{"formula": "α-cristobalite SiO2(101) surface with 4.9 single silanol groups per nm²", "case": "surface O atom (bonded to Si, and to Si of the adsorbate; 0.1 Å above the adsorbate-free surface's top heavy atom) beside the adsorbed product of the step O-H* + Si2H6 → O-SiH3* + SiH4, coverage 0.61 per nm²", "xc": "PBEsol ΔSCF on r2SCAN+rVV10 geometries", "remark": "its lab check passed, but had no case like this; the product may have lower forms", "core-level O 1s binding energy (from the vacuum level of the adsorbate-free surface, calibrated to one measured line) [eV]": 537.97, "core-level O 1s binding-energy shift (relative to the substrate's own line) [eV]": 0.03}
{"formula": "a-Al2O3 with OH coverage of 7.2 nm⁻²", "case": "surface O atom (bonded to H and 2 Al; donating an H bond to O; 2.5 Å below the adsorbate-free surface's top heavy atom) beside intact adsorbed GaCl3, coverage 0.90 per nm²", "xc": "r2SCAN ΔSCF on r2SCAN+rVV10 geometries", "remark": "its lab check passed, but had no case like this; one small patch, and a learned potential made the glass; the surface is metastable, as it has a lower form; a bond of the surface opens", "core-level O 1s binding energy (from the vacuum level of the adsorbate-free surface, calibrated to one measured line) [eV]": 537.99, "core-level O 1s binding-energy shift (relative to the substrate's own line) [eV]": 1.96, "initial-state part of the O 1s shift (relative to the substrate's own line) [eV]": 1.38, "final-state (screening) part of the O 1s shift (relative to the substrate's own line) [eV]": 0.58}
{"formula": "bare Al(111)", "case": "O atom (in C5MoO5; bonded to C; one of 5 alike) of the adsorbed product of the step Mo(CO)6 → Mo(CO)5* + CO*, coverage 0.91 per nm²", "xc": "r2SCAN ΔSCF on r2SCAN+rVV10 geometries", "remark": "its lab check passed, but had no case like this; the product may have lower forms", "core-level O 1s binding energy (from the Fermi level, calibrated to one measured line) [eV]": 532.77}
{"formula": "hydroxylated anatase TiO2(001), with 4.7 terminal OH per nm²", "case": "surface O atom (bonded to Ti; accepting an H bond from N, accepting 2 H bonds from O; 0.2 Å below the adsorbate-free surface's top heavy atom) beside reacted BuNH2 (turned into C4H12N (with H from the slab, with no bond to the surface)), coverage 0.78 per nm²", "xc": "PBEsol ΔSCF on r2SCAN+rVV10 geometries", "remark": "the real surface's full reconstruction is left out; other products may be lower", "core-level O 1s binding energy (from the vacuum level of the adsorbate-free surface, calibrated to one measured line) [eV]": 535.41, "core-level O 1s binding-energy shift (relative to the substrate's own line) [eV]": -0.28}
{"formula": "pristine Ir(111)", "case": "O atom (in C4MoO4; bonded to C; O-C 1.17 Å; one of 2 alike) of reacted Mo(CO)6 (split into C4MoO4 (on Ir) and 2 × CO (on Ir)), coverage 0.98 per nm²", "xc": "PBEsol ΔSCF on r2SCAN+rVV10 geometries", "remark": "its lab check passed, but had no case like this; other products may be lower", "core-level O 1s binding energy (from the Fermi level, calibrated to one measured line) [eV]": 530.94}
{"formula": "bare, unpassivated amorphous InGaZnO4", "case": "surface O atom (bonded to Ga, and to Si of the adsorbate; 0.4 Å above the adsorbate-free surface's top heavy atom) beside reacted trisilylamine (split into H8NSi3 (on O and Zn) and H (on Ga)), coverage 0.86 per nm²", "xc": "HSE06 ΔSCF on r2SCAN+rVV10 geometries", "remark": "its lab check passed, but had no case like this; one small patch, and a learned potential made the glass; other products may be lower", "core-level O 1s binding energy (from the vacuum level of the adsorbate-free surface, calibrated to one measured line) [eV]": 537.19, "core-level O 1s binding-energy shift (relative to the substrate's own line) [eV]": 1.14}
{"formula": "amorphous Si3N4 with 4.3 NH2 and 4.3 NH per nm²", "case": "O atom (bonded to C, and to Si of the surface) of intact adsorbed butanal, coverage 0.86 per nm²", "xc": "r2SCAN ΔSCF on r2SCAN+rVV10 geometries", "remark": "its lab check passed, but had no case like this; one small patch, and a learned potential made the glass; the surface is metastable, as it has a lower form; at best metastable, as a reacted form is lower", "core-level O 1s binding energy (from the vacuum level of the adsorbate-free surface, calibrated to one measured line) [eV]": 535.11}
{"formula": "Si0.5Ge0.5(100), with OH on each dimer's Si and H on its Ge, on alternate sides of the row", "case": "surface O atom (bonded to Si, and to Hf of the adsorbate; level with the adsorbate-free surface's top heavy atom) beside the adsorbed product of the step O-H* + Hf(NMe2)4 → O-Hf(NMe2)3* + HNMe2, coverage 0.82 per nm²", "xc": "PBEsol ΔSCF on r2SCAN+rVV10 geometries", "remark": "its lab check passed, but had no case like this; one random arrangement of the alloy; the product may have lower forms", "core-level O 1s binding energy (from the vacuum level of the adsorbate-free surface, calibrated to one measured line) [eV]": 534.95}
{"formula": "OH-terminated m-HfO2(-111) (terminal OH: 2.3 nm⁻², bridging OH: 2.3 nm⁻²)", "case": "surface O atom (bonded to 2 H and Hf; donating an H bond to O; 0.4 Å above the adsorbate-free surface's top heavy atom) beside reacted tBuCOOH (split into C5H9O2 (on Hf) and H (on O)), coverage 0.76 per nm²", "xc": "r2SCAN ΔSCF on r2SCAN+rVV10 geometries", "remark": "its lab check passed, but had no case like this; other products may be lower", "core-level O 1s binding energy (from the vacuum level of the adsorbate-free surface, calibrated to one measured line) [eV]": 538.48, "core-level O 1s binding-energy shift (relative to the substrate's own line) [eV]": 3.28, "initial-state part of the O 1s shift (relative to the substrate's own line) [eV]": 1.35, "final-state (screening) part of the O 1s shift (relative to the substrate's own line) [eV]": 1.93}
{"formula": "Si(100)-(2×1), with one H on each dimer atom", "case": "O atom (in C2H4O2; bonded to H and C) of reacted acetic acid (inserted into a surface Si-Si bond), coverage 0.85 per nm²", "xc": "HSE06 ΔSCF on r2SCAN+rVV10 geometries", "remark": "other products may be lower", "core-level O 1s binding energy (from the vacuum level of the adsorbate-free surface, calibrated to one measured line) [eV]": 537.57}
{"formula": "gaseous tetrakis(tert-butoxo)zirconium (Zr(OtBu)4)", "case": "O atom (bonded to C and Zr; one of 4 alike), isolated molecule", "xc": "HSE06 ΔSCF on r2SCAN+rVV10 geometries", "remark": "its lab check passed, but lacked some of these elements", "core-level O 1s binding energy (from the vacuum level, calibrated to one measured line) [eV]": 536.09, "core-level O 1s binding-energy shift (relative to O bonded to 2 H in gaseous H2O) [eV]": -3.81}
{"formula": "hydroxylated hexagonal La2O3(0001), with 10.0 OH per nm²", "case": "surface O atom (bonded to H and 2 La, and to Hf of the adsorbate; donating an H bond to O; 0.1 Å above the adsorbate-free surface's top heavy atom; one of 2 alike) beside the adsorbed product of the step O-H* + HfCl4 → O-HfCl3* + HCl, coverage 0.83 per nm²", "xc": "r2SCAN ΔSCF on r2SCAN+rVV10 geometries", "remark": "its lab check passed, but had no case like this; one of several forms of this termination; the surface is metastable, as it has a lower form; the product may have lower forms; a little less sure, as it converged slowly", "core-level O 1s binding energy (from the vacuum level of the adsorbate-free surface, calibrated to one measured line) [eV]": 534.76}
{"formula": "bare wurtzite ZnO(10-10) surface", "case": "surface O atom (bonded to 3 Zn, and to Si of the adsorbate; 0.2 Å above the adsorbate-free surface's top heavy atom) beside the adsorbed product of the step SiMe3(NMe2) → SiMe3* + NMe2*, coverage 0.75 per nm²", "xc": "r2SCAN ΔSCF on r2SCAN+rVV10 geometries", "remark": "its lab check passed, but had no case like this; the product may have lower forms", "core-level O 1s binding energy (from the vacuum level of the adsorbate-free surface, calibrated to one measured line) [eV]": 536.55, "core-level O 1s binding-energy shift (relative to the substrate's own line) [eV]": 1.08, "initial-state part of the O 1s shift (relative to the substrate's own line) [eV]": 0.65, "final-state (screening) part of the O 1s shift (relative to the substrate's own line) [eV]": 0.43}
{"formula": "bare Ru(0001)", "case": "O atom (bonded to C, and to Ru of the surface; accepting an H bond from O) of intact adsorbed acetylacetone (enol), coverage 0.99 per nm²", "xc": "RPBE ΔSCF on r2SCAN+rVV10 geometries", "remark": "its lab check passed, but had no case like this", "core-level O 1s binding energy (from the Fermi level, calibrated to one measured line) [eV]": 531.12}
{"formula": "clean (110)-oriented RuAl surface", "case": "O atom (in C2CoNO3; bonded to N) of reacted Co(CO)3(NO) (split into C2CoNO3 (on Al and Ru) and CO (on Ru)), coverage 1.00 per nm²", "xc": "r2SCAN ΔSCF on r2SCAN+rVV10 geometries", "remark": "its lab check passed, but had no case like this; other products may be lower", "core-level O 1s binding energy (from the Fermi level, calibrated to one measured line) [eV]": 531.00}
{"formula": "pristine Mo(110)", "case": "O atom (bonded to C and Si, and to Mo of the surface; one of 2 alike) of intact adsorbed Si(OEt)4, coverage 0.89 per nm²", "xc": "PBEsol ΔSCF on r2SCAN+rVV10 geometries", "remark": "its lab check passed, but had no case like this; partly dissociated, with a bond stretched by over 18%", "core-level O 1s binding energy (from the Fermi level, calibrated to one measured line) [eV]": 532.08}
{"formula": "HfO2 (amorphous) contacted on both sides by TaN(001)", "case": "O atom (bonded to 1 Ta at 2.12 Å and 3 Hf at 2.17 to 2.22 Å; 2.0 Å into the amorphous HfO2 from the electrode's outer plane) in a stack", "xc": "r2SCAN ΔSCF", "remark": "atoms' shifts narrowly missed their lab check; one small model of the interface; the oxide's binding energies are probably too high", "core-level O 1s binding energy (from the Fermi level, calibrated to one measured line) [eV]": 531.63}
{"formula": "(010)-oriented monoclinic HfO2 between two (001)-oriented TiN electrodes", "case": "O atom (bonded to 1 Ti at 1.79 Å and 1 Hf at 1.99 Å with an angle of 148°; bonded to the added Ti; 4.2 Å into the monoclinic HfO2(010) from the electrode's outer plane) at Ti on Hf's site (3.3 Å into the monoclinic HfO2(010) from the electrode's outer plane) in a stack", "xc": "LAK ΔSCF on r2SCAN geometries", "remark": "atoms' shifts narrowly missed their lab check; one small model of the interface; the stack has a lower, rebuilt form; includes a wider rearrangement of the stack; the oxide's binding energies are probably too high", "core-level O 1s binding energy (from the Fermi level, calibrated to one measured line) [eV]": 530.96}
{"formula": "amorphous HfO2 sandwiched between two Ru(0001) electrodes", "case": "O atom (bonded to 2 Hf at 1.96 to 2.03 Å with an angle of 112°; 4.9 Å into the amorphous HfO2 from the electrode's outer plane) in a stack", "xc": "LAK ΔSCF on r2SCAN geometries", "remark": "atoms' shifts narrowly missed their lab check; one small model of the interface; the stack has a lower, rebuilt form; the oxide's binding energies are probably too high", "core-level O 1s binding energy (from the Fermi level, calibrated to one measured line) [eV]": 529.37}
{"formula": "bare W(110)", "case": "O atom (in C5MoO5; bonded to C; one of 3 alike) of the adsorbed product of the step Mo(CO)6 → Mo(CO)5* + CO*, coverage 0.88 per nm²", "xc": "r2SCAN ΔSCF on r2SCAN+rVV10 geometries", "remark": "its lab check passed, but had no case like this; the product may have lower forms; a charge-transfer final state, so the main line may lie higher", "core-level O 1s binding energy (from the Fermi level, calibrated to one measured line) [eV]": 532.41}
{"formula": "CoSi2(111) (bare, Si-Co-Si termination)", "case": "O atom (bonded to C, and to Si of the surface; one of 2 alike) of intact adsorbed CO2, coverage 0.91 per nm²", "xc": "r2SCAN ΔSCF on r2SCAN+rVV10 geometries", "remark": "its lab check passed, but had no case like this", "core-level O 1s binding energy (from the Fermi level, calibrated to one measured line) [eV]": 531.61}
{"formula": "OH-terminated bixbyite Y2O3(111) with a bridging OH density of 3.1 nm⁻²", "case": "surface O atom (bonded to 3 Y, and to Si of the adsorbate; level with the adsorbate-free surface's top heavy atom) beside the adsorbed product of the step O-H* + SiMe3(NMe2) → O-SiMe3* + HNMe2, coverage 0.52 per nm²", "xc": "HSE06 ΔSCF on r2SCAN+rVV10 geometries", "remark": "its lab check passed, but had no case like this; the product may have lower forms", "core-level O 1s binding energy (from the vacuum level of the adsorbate-free surface, calibrated to one measured line) [eV]": 534.39, "core-level O 1s binding-energy shift (relative to the substrate's own line) [eV]": 1.58}
{"formula": "hydroxylated m-ZrO2(-111) at a bridging OH coverage of 4.5 nm⁻²", "case": "surface O atom (bonded to 3 Zr, and to Zr of the adsorbate; 0.9 Å below the adsorbate-free surface's top heavy atom) beside the adsorbed product of the step O-H* + Zr(NMe2)4 → O-Zr(NMe2)3* + HNMe2, coverage 0.75 per nm²", "xc": "HSE06 ΔSCF on r2SCAN+rVV10 geometries", "remark": "its lab check passed, but had no case like this; the product may have lower forms", "core-level O 1s binding energy (from the vacuum level of the adsorbate-free surface, calibrated to one measured line) [eV]": 534.61, "core-level O 1s binding-energy shift (relative to the substrate's own line) [eV]": -0.02}